Simulation summary

r²SCAN gives monoclinic ordered Cd<sub>0.75</sub>Hg<sub>0.25</sub>SnTe<sub>2</sub> in C2/m, monoclinic a cell parameter a of 15.11 angstrom, a lattice constant b of 8.843 angstrom and a c of 7.656 angstrom.
r²SCAN predicts that substitutional boron on the carbon site (site 1 of 4) in monoclinic disilicon carbide in Cm, monoclinic (1 in 12) has a cell parameter a of 14.76 angstrom, a lattice constant b of 3.247 angstrom, a c of 7.334 angstrom, an average distance from the dopant site to its 2 nearest neighbors of 1.675 angstrom and a volume change per atom of 0.564 %.
r²SCAN predicts that substitutional manganese on the vanadium site (site 1 of 2) in cubic divanadium trioxide in Ia-3, cubic (1 in 16) has a cell parameter a of 9.374 angstrom, an average distance from the dopant site to its 6 nearest neighbors of 2.095 angstrom and a volume change per atom of 0.569 %.
GGA-PBEsol gives rhombohedral Ca<sub>2</sub>AgO<sub>6</sub>I in R3, rhombohedral a cell parameter a of 5.731 angstrom and a c of 15.16 angstrom.
GGA-PBEsol predicts that Ni substituting for Ti in cubic TiS2 in Fd-3m (1 in 16) has a cell parameter a of 9.596 angstrom, an average distance from the dopant site to its 6 nearest neighbors of 2.280 angstrom and a volume change per atom of -0.671 %.
r²SCAN+D3(BJ) gives orthorhombic mercury(II) selenide in Pnma, orthorhombic a cell parameter a of 8.409 angstrom, a lattice constant b of 4.162 angstrom and a c of 6.320 angstrom.
r²SCAN predicts that Y6ScAlN8 in R-3m has a cell parameter a of 3.371 angstrom and a c of 65.60 angstrom.
HSE06 predicts that monoclinic Cu<sub>2</sub>HfSe<sub>2</sub>Te in C2/m, monoclinic has a cell parameter a of 19.81 angstrom, a lattice constant b of 3.977 angstrom, a c of 7.257 angstrom, a mass density of 6.952 g/cc, an average nearest-neighbor distance of 2.489 angstrom and a β (conventional cell) of 99.01 °.
r²SCAN predicts that GaP in R-3m has a cell parameter a of 3.839 angstrom, a c of 19.10 angstrom, a mass density of 4.115 g/cc, an average nearest-neighbor distance of 2.287 angstrom and a minimum distance between any two atoms of 2.198 angstrom. In the lab, GaP (F-43m) shows a density of 4.129 g/cm³ (300 K).
r²SCAN predicts that trigonal PdNiAuIn<sub>2</sub> in P3m1, trigonal has a cell parameter a of 4.426 angstrom, a c of 10.73 angstrom, a mass density of 10.80 g/cc, an average nearest-neighbor distance of 2.591 angstrom and a minimum distance between any two atoms of 2.526 angstrom.
GGA-PBEsol predicts that hexagonal UAuSn in P6<sub>3</sub>/mmc, hexagonal has a cell parameter a of 5.022 angstrom, a c of 5.764 angstrom, a mass density of 14.61 g/cc, an average nearest-neighbor distance of 2.882 angstrom and a minimum distance between any two atoms of 2.882 angstrom. In experiments on UAuSn (P63/mmc), a = 4.717, c = 7.208 Å (CaIn2 type).
GGA-PBEsol gives substitutional aluminum on the silicon site in cubic Ni<sub>7</sub>Si in Fm-3m, cubic (1 in 4) a cell parameter a of 6.938 angstrom, an average distance from the dopant site to its 12 nearest neighbors of 2.480 angstrom and a volume change per atom of 0.639 %.
r²SCAN predicts that substitutional germanium on the antimony site in filled skutterudite SrRu<sub>4</sub>Sb<sub>12</sub> (1 in 24) has a cell parameter a of 9.347 angstrom, an average distance from the dopant site to its 4 nearest neighbors of 2.728 angstrom and a volume change per atom of -0.296 %.
r²SCAN predicts that Cl substituting for O (site 1 of 4) in Ba2Nb5O9 in P4/mmm (1 in 18) has a cell parameter a of 4.272 angstrom, a c of 12.11 angstrom, an average distance from the dopant site to its 4 nearest neighbors of 2.318 angstrom and a volume change per atom of 3.276 %.
r²SCAN gives substitutional boron on the tellurium site in rhombohedral tellurium(VI) oxide in R-3c, rhombohedral (1 in 8) a cell parameter a of 4.968 angstrom, a c of 13.02 angstrom, an average distance from the dopant site to its 6 nearest neighbors of 1.837 angstrom and a volume change per atom of 0.049 %.
r²SCAN gives Ag3Cu2 in R-3m a cell parameter a of 2.804 angstrom and a c of 66.59 angstrom.